First-principles data

crystal & symmetry & case & functional & highest phase-matchable effective SHG coefficient at 2090 nm [pm/V] & phase-matched figure of merit d_eff²/n³ at 2090 nm [pm²/V²] & powder SHG coefficient at 2090 nm [pm/V] & maximum second-order NLO coefficient d with the second harmonic co-polarized with the 2090 nm pump [pm/V] \\
\hline
defect chalcopyrite Al$_{2}$CdTe$_{4}$ & - & wavelength: 2090 & at 2090 nm, r2SCAN carried to HSE06's gap by Miller's rule & 0.00 & 0.00 & 31.54 & 43.09 \\
Cs$_{2}$TeSe$_{3}$ & #8 & wavelength: 2090 & at 2090 nm, r2SCAN carried to HSE06's gap by Miller's rule & 20.76 & 48.74 & 20.20 & 43.77 \\